First-principles data

According to r²SCAN+rVV10, the reaction Si-CH3 + HBr → Si-Br + CH4 of one molecule with one Si-CH3 bond in methyl-terminated OSG (SiCOH) with Me/Si ≈ 0.67 (Si27C18O45H54 cell) (final state of the reaction at one representative bond, initial d(Si–C) = 1.84 Å, attacked Si bound to 3 O + 1 C, leaving C to 3 H + 1 Si, initial angles to the bond at C = 110°, 112°, 112°) (remark: the glass is a bond-switching model) has a net atomic charge on the attacked Si (Bader) of 3.14 e and an AIM charge on the bromine atom from the reactant molecule of -0.70 e.
At the CCSD(T)//PBE0-D3(BJ) level, the gas-phase reaction InMe2(OiPr) → InMe2(OH) + propene (remark: not checked against measurements) shows an enthalpy of activation at 298 K (one step) of 253.3 kJ/mol.
According to LAK on r²SCAN geometries, a Zn atom (with a share of the trapped electrons; neighbours O at 1.90, 1.98 and 2.20 Å; nearest metal Ga at 2.51 Å; 1.75 Å from the defect) at an O vacancy (charge 0; the missing O was bonded to 1 Ga and 3 Zn; nearest metals Ga at 1.6 Å, Zn at 1.7 Å, Zn at 2.5 Å, Zn at 2.6 Å and Zn at 3.7 Å) in amorphous InGaZnO4 of low density (5.24 g/cm³) (remark: such values missed their lab check; a learned potential made the glass) has a zinc-67 quadrupolar coupling C_Q of 27.1 MHz and an asymmetry η_Q of the quadrupole coupling tensor of 0.51.
At the transition-state theory on HSE06-D3(BJ)//r²SCAN+rVV10 level, Hf(NO3)4 adsorbed on β-Si3N4(0001) surface terminated with 6.0 OH nm⁻² and 6.0 NH nm⁻² (1.50 nm² surface unit cell) (remark: not checked against measurements; includes a surface proton's move; the slab has a lower form) shows an Arrhenius activation energy E_a,des for desorption of the intact molecule, T = 250 °C of 1.57 eV, a log10 of the molecular desorption rate constant in s⁻¹ at 150 °C of 0.5, a log10 of the molecular desorption rate constant in s⁻¹ at 250 °C of 4.1, a log10 of the molecular desorption rate constant in s⁻¹ at 350 °C of 6.5 and a log10 of the molecular desorption rate constant in s⁻¹ at 450 °C of 8.2.
According to ωB97M-V/SMD//B3LYP-D4, the aqueous cleavage of the Si-N bond of Si(OH)3-N(SiH3)2 (a cluster model of silicon nitride) by water (helped by H3PO4) (3 further explicit waters, etchant at 1 mol/L, associative path) (remark: this method missed its lab check; ωB97M-V's Si-N barriers are far below those from measured etch rates) has a Gibbs energy of activation at 25 °C taken as the largest increase from the reactants or any preceding minimum of 76.6 kJ/mol, a decadic logarithm of the Eyring–Polanyi rate per bond in s⁻¹ at 25 °C with etchant at 1 mol dm⁻³ of -0.6 and a log_10 of the per-bond second-order Eyring rate constant (M⁻¹ s⁻¹) at 25 °C in the dilute limit of -0.6.
At the ωB97X-D3(BJ) level, gaseous SiMe3(OAc) (name: (acetato)trimethylsilane) shows a ZPE of 4.462 eV.
At the HSE06 ΔSCF on r²SCAN+rVV10 geometries level, a B atom (bonded to 3 F, and to O of the surface) of intact adsorbed BF3 on amorphous Al2O3 surface with OH at an areal density of 7.2 nm⁻² (coverage = 0.90/nm2) (remark: not checked against measurements; one small patch, and a learned potential made the glass; the surface is metastable, as it has a lower form; a bond of the surface opens) shows a B 1s binding energy shift relative to B bonded to 3 F in gas-phase BF3 of -3.28 eV.
At the r²SCAN+rVV10//rev-vdW-DF2 level, SiClF2* dissociation to SiF2* + Cl* on the CoSi(100) surface exposing both Co and Si (remark: the same calculation in rev-vdW-DF2 missed its lab check; the slab's lower magnetic state isn't used; the top lies below the separated reactants or products) shows an E_TS − E_IS, with the adsorbed reactant as initial state of 0.12 eV.
According to r²SCAN, the tantalum mononitride(11-22) surface (P-6m2) (WC-type structure, 15.4 Å slab, relaxed in the 1×1 cell, cut between atomic planes 1.03 Å apart, with Ta and N outermost on both sides) has a workfunction of 3.15 eV. Measurements on TaN (phase not stated) find a work function of 4.3 eV (film, approximate, gate metal).
According to HSE06, Pca2₁ Hf0.5Zr0.5O2 with Lu on 6.25% and Ta on 6.25% of the cation sites (0 GPa, Hf14Zr14Lu2Ta2O64 quasirandom supercell, single configuration) (remark: not checked against measurements) has a ⟨ε_∞⟩ of 4.56.
At the rev-vdW-DF2 level, Al(C2H5)3Cl* dissociation to Al(C2H5)3* + Cl* on the IrAl(110) surface exposing both Al and Ir (remark: this method missed its lab check; a bond is so stretched that an adsorbate may be little more than its pieces) shows an E_TS − E_IS, with the adsorbed reactant as initial state of 0.24 eV.
At the RPBE//rev-vdW-DF2 level, the reaction Co(CH2CHCH2)(CO)3(g) + 2 SiH3N(CH3)2(g) → CoSi2(s) + 2 CH3NCH2(g) + 3/2 C2H2(g) + 3 CO(g) + 5 H2(g) (remark: this method missed its lab check, putting depositions too far uphill) shows an electronic energy change of the reaction, ΔE of 6.46 eV, a reaction free energy ΔG(T = 200 °C, p_i = 1 bar for each gas) of 0.21 eV, a reaction free energy ΔG(T = 300 °C, p_i = 1 bar for each gas) of -0.90 eV and a reaction free energy ΔG(T = 400 °C, p_i = 1 bar for each gas) of -2.01 eV.
According to transition-state theory on optB88-vdW//r²SCAN+rVV10, the reaction SnCl4 → SnCl3* + Cl* (opening one of the surface's Si-Si bonds) on 2×1-reconstructed Si(100) with both atoms of each dimer terminated by one H apiece (10 Pa gas pressure, 1.18 nm² cell) (remark: r2SCAN+rVV10 missed its lab check on sticking probabilities; other bonds change too; with estimated vibrations) has a log10 of the net rate per site in s⁻¹ at 150 °C, ignoring competing reactions of -8.1, a log10 of the net rate per site in s⁻¹ at 250 °C, ignoring competing reactions of -6.5, a log10 of the net rate per site in s⁻¹ at 350 °C, ignoring competing reactions of -5.4 and a log10 of the net rate per site in s⁻¹ at 450 °C, ignoring competing reactions of -5.3.
According to ωB97M-V//ωB97X-D3(BJ), the gas-phase ion-pair formation e⁻ + Mo(iPr)Cl5 → MoCl5⁻ + iPr⁺ + e⁻ (remark: not checked against measurements; far from the other functionals) has a thermochemical reaction threshold ΔE(0 K) of 3.30 eV.
According to HSE06 on r²SCAN geometries, an O atom (bonded to 4 In; 2.88 Å from the defect) at an O vacancy holding one H (charge +1; as H on metal; the missing O was bonded to 3 In and 1 Ga; nearest metals Ga at 1.8 Å, In at 2.3 Å, In at 2.4 Å, In at 2.8 Å and In at 3.7 Å) in non-crystalline In-Ga oxide of metal composition In:Ga = 3:1 (remark: such values missed their lab check; a learned potential made the glass) has a ¹⁷O quadrupole coupling constant (C_Q) of -2.71 MHz.
According to optB88-vdW//PBE0-D3(BJ), the gas-phase reaction Al2(CH3)6 → 2 Al(CH3)3 (remark: not checked against measurements) has a ΔH_d at 298 K (dissociation) of 79.2 kJ/mol.
According to r²SCAN, a Si vacancy near the interface of pseudomorphic Si0.5Ge0.5 on Si(001) (7.7 Å into the Si0.5Ge0.5 from interface 1, at a site bonded to 2 Ge + 2 Si) (remark: one site in one model; the same calculation in HSE06 missed its lab check) has a thermodynamic charge-state transition energy (0/-1) from the valence band top of Si0.5Ge0.5 of 0.19 eV and a thermodynamic charge-state transition energy (-1/-2) from the valence band top of Si0.5Ge0.5 of 0.41 eV.
According to PBEsol on r²SCAN+rVV10 geometries, an O vacancy at the 180° domain boundary on the (010) plane in polar Pca2₁ HfO2 (tetragonal order parameter of opposite sign on the two sides, polar layers in registry, local Pbca stacking, charge q = +2, defect at (0.25, 0.25, 0.25) referred to the nonpolar parent cell, O site (CN 4), 53 Å² of wall per defect, wall moves by O shifting across the cation plane) (remark: not checked against measurements) has an E_b of the pristine domain wall (same wall area) of 0.806 eV.
According to r²SCAN, an O atom (bonded to 3 Ga at 1.88 to 1.93 Å) in amorphous InGaZnO_x (In/Ga/Zn molar ratio 3/2/1) (quenched structure 1, no defects) (remark: such values missed their lab check; a learned potential made the glass) has a ¹⁷O quadrupole coupling constant (C_Q) of 5.40 MHz and an asymmetry η_Q of the quadrupole coupling tensor of 0.32.
At the r²SCAN+rVV10 with PBEsol's Born charges and ε∞ level, a (101) superlattice of rutile TiO2 and SnO2 (2 and 1 cation planes in turn, stress-free, space group P21/c, the ideal rutile cell's axes, single domain at 0 K and fixed strain) (remark: this method missed its lab check; the rutile cell can't hold a distortion that may lower it; undoped rutile TiO2 comes out much too soft) shows a smallest eigenvalue of the static dielectric tensor of 30.6, an intermediate principal static relative permittivity of 39.7 and a static relative permittivity ε_r (maximum principal value) of 51.8.
According to r²SCAN-D4/SMD//B3LYP-D4 with 12 explicit outer waters, [CrF4(H2O)2]⁻ + F⁻ = [CrF5(H2O)]²⁻ + H2O (aqueous) (remark: the same calculation in ωB97M-V/SMD missed its lab check; the method's mean absolute error on like measurements is 1.9 log units) has a log10 of the complex formation constant at 25 °C of -2.0.
According to r²SCAN+rVV10//rev-vdW-DF2, H2* dissociation to 2 H* on Rh(111) pre-covered with 6.0 I atoms/nm² (1.01 nm² surface supercell) (remark: the same calculation in rev-vdW-DF2 missed its lab check on clean surfaces' barriers; the slab's lower magnetic state isn't used) has an E_TS − E_IS, with the adsorbed reactant as initial state of 0.03 eV, a reverse E_a relative to isolated adsorbed products of 0.40 eV, an E_TS relative to the gas-phase reactant of -0.43 eV and a coverage-induced shift of the transition-state energy from its clean-surface value, both relative to the gas phase of 0.21 eV.
According to LC-ωPBE-D3(BJ)/SMD//B3LYP-D4 with no outer waters, the aqueous equilibrium [Ti(OH)4(H2O)2] + C3H7NO2 ⇌ [Ti(C3H6NO2)(OH)3(H2O)] + 2 H2O (ligand, in any protonation state: β-alaninate) (remark: not checked against measurements, and ωB97M-V/SMD's mean absolute error on binding constants is 8.1 log units) has a log10 equilibrium constant (25 °C) of 6.1.
At the LDA level, the tetragonal (P42/nmc) phase of ZrO2 doped with Pr on 6.25% of cation sites, with 1.56% of the O sites vacant for charge compensation (0 GPa, Zr30Pr2O63 quasirandom supercell, single configuration) (remark: not checked against measurements) shows a shortest axis of the pseudocubic unit cell of 5.061 Å, a second-longest pseudocubic lattice parameter of 5.067 Å and a longest pseudocubic lattice constant of 5.127 Å.